First-principles data

Crystal; System; Method; Remark; Result
Si(001)-2×1 with adsorbed H on all spectator sites; "band of the Ge-Si stretch of SiH3 bonded to Ge (mixed with the motion of the slab's own bonds; one mode per cell) at the reacting site after the step Si2H6(g) → SiH3* + SiH3* (at the two atoms of one dimer (bare Si and bare Ge)), cell area 2.4 nm²"; r2SCAN+rVV10; the product may have lower forms; "average length of the stretching bonds 2.372 angstrom; bond-parallel Cartesian force constant k∥ between the two bonded atoms 8.6 eV/Å²; proportion of the band due to the named motion 77 %"
amorphous SiO2 with a surface OH density of 4.1 nm⁻²; "band of the O-H stretch of hydrogen-bonded OH bonded to Si (the highest in wavenumber of 3 such; one mode per cell) at the reacting site after the step O-H* + SiMe3(NMe2) → O-SiMe2(NMe2)* + CH4, cell area 1.5 nm²"; rev-vdW-DF2; "one small patch, and a learned potential made the glass; the product may have lower forms"; average length of the stretching bonds 0.996 angstrom